PBE predicts that Nb3Hf2N5 (#187) (remark: doubtful: it includes the strain energy of another functional's geometry) has a formation enthalpy of -1.41 eV/atom.
PBEsol gives AlRhTi2 (#123) a formation enthalpy of -0.58 eV/atom.
PBE+U predicts that Mn2SO6 (#136) has a formation enthalpy of -1.58 eV/atom.
LDA predicts that a sheet of BiP has a formation enthalpy of 0.25 eV/atom.
MACE-MPA-0 (machine-learned potential) gives Sc4AlN5 (R-3m) a formation enthalpy of -1.78 eV/atom.
PBE gives AlYN2 (#164) (remark: doubtful: it includes the strain energy of another functional's geometry) a formation enthalpy of -1.22 eV/atom.
PBE predicts that Zn5FeTe6 (#156) has a formation enthalpy of -0.32 eV/atom.
PBEsol predicts that Cu2TiSnO6 (R3) has a formation enthalpy of -1.57 eV/atom.
SevenNet-l3i5 (machine-learned potential) predicts that MnCoNi6 (R-3m) has a formation enthalpy of 0.07 eV/atom.
PBEsol gives Ga3InAl2N3Sb3 (#157) a formation enthalpy of -0.17 eV/atom.
MACE-MPA-0 (machine-learned potential) gives Si6C5 (#12) a formation enthalpy of 0.61 eV/atom.
rSCAN gives HfAgSn (P-62m) (remark: doubtful: it includes the strain energy of another functional's geometry) a formation enthalpy of -0.08 eV/atom.
PBE gives Li3PS2Se2 (P-421m) (Cmm2 order with 29% unlike pairs) (remark: doubtful: the cells may differ in a second way, such as a distortion that only some of them made, so their differences needn't come from the stated change) a formation enthalpy of -0.85 eV/atom.
SevenNet-l3i5 (machine-learned potential) gives SnZrCa2O6 (#25) a formation enthalpy of -2.61 eV/atom.
PBEsol predicts that AgSbSe2 (#166) has a formation enthalpy of -0.19 eV/atom. As measured, AgSbSe2 (Fm-3m) has a formation enthalpy of -91 kJ/mol (298 K, EMF).
PET-OMat-S (machine-learned potential) predicts that In5Ag7 (#44) has a formation enthalpy of -0.01 eV/atom.
MACE-MPA-0 (machine-learned potential) predicts that SnCdO2 (#129) (remark: doubtful: it includes the strain energy of another functional's geometry) has a formation enthalpy of -1.13 eV/atom.
LAK predicts that SnGaAlO5 (#10) (remark: doubtful: it includes the strain energy of another functional's geometry) has a formation enthalpy of -2.46 eV/atom.
LDA predicts that Ge2Sb2Se5 (#164) has a formation enthalpy of -0.23 eV/atom.
PBEsol gives Sr3Sb4 (Fdd2) a formation enthalpy of -0.84 eV/atom.
PET-OMat-S+D3(BJ) (machine-learned potential) predicts that PbHgTe2 (P3m1) has a formation enthalpy of -0.05 eV/atom.
LDA+SOC predicts that ReSTe (#160) (remark: doubtful: it includes the strain energy of another functional's geometry) has a formation enthalpy of -0.09 eV/atom.
LDA gives AlIrFe2 (#123) (remark: doubtful: it includes the strain energy of another functional's geometry) a formation enthalpy of -0.19 eV/atom.
LDA predicts that MoW3Se4Te4 (#6) (remark: doubtful: it includes the strain energy of another functional's geometry) has a formation enthalpy of -0.37 eV/atom.